compound & symmetry & system & theory & result \\
\hline
trigonal C1 Hf2 N2 V1 & P$\bar{3}$m1 & - & SevenNet-0 (machine-learned potential) & heat of formation -1.24 eV/atom \\
trigonal Ge3 Si2 Sn3 & P3m1 & (11$\bar{2}$0) in-plane biaxial strain of +1%, no out-of-plane cell relaxation & PBE & calculated electronic band gap 0.00 eV \\
tetragonal Hf2 O6 Sn1 Sr1 & P4/mmm & external pressure of 6 GPa & PBEsol & ΔV/V -3.111 % \\
tetragonal Al2 Ru1 & I4/mmm & -0.5% isotropic strain within the (001) plane & optB88-vdW & wavenumber of the lowest-lying optical phonon at the Brillouin zone centre (negative if imaginary) 241.6 cm-1 \\